First-principles data

With r2SCAN meta-GGA, we obtain for a Ca2RhNbO6(001) slab (P21/c, monoclinic) (top layer 2 O, then RhNb, from the bulk band edges) an electron affinity (EA) of 3.9 eV. With r2SCAN meta-GGA, we obtain for the (110) surface of Sr2ZnGe2O7 (P-421m) (ending in Sr over 2 O, from the bulk band edges) an electron affinity (EA) of 1.9 eV. Calculations on an ordered GeTe0.25Se0.75(110) slab (Pmn21, orthorhombic) (top layer GeSe, then Ge, from the bulk band edges) with r2SCAN+rVV10 yield an electron affinity (EA) of 4.0 eV. With r2SCAN+rVV10, we obtain for a Na2Sn(OH)6(0001) slab (R-3, rhombohedral) (top layer 3 H, then 3 O, from the bulk band edges) an electron affinity (EA) of 1.5 eV. Calculations on a BaCuSi2P3(010) slab (P21/m, monoclinic) (top layer BaCuP, then SiP, from the bulk band edges) with r2SCAN meta-GGA yield an electron affinity (EA) of 2.9 eV. With r2SCAN meta-GGA, we obtain for the (310) surface of Ba2CaMgAl2F14 (C2/c) (ending in 3 F over 2 F, from the bulk band edges) an electron affinity (EA) of 0.8 eV. Calculations on a Ca4Ru2O9(10-1) slab (P21/c, monoclinic) (top layer half a plane of O, then Ca2O0.5 (out of Ca3O), O, 3 O, CaRu2, 3 O and O, from the bulk band edges) with HSE06 hybrid DFT yield an electron affinity (EA) of 2.6 eV. Calculations on a CoAuF6(-212) slab (P-1, triclinic) (top layer half a plane of F, then half a plane of F and F, from the bulk band edges) with r2SCAN+U+rVV10 yield an electron affinity (EA) of 7.7 eV.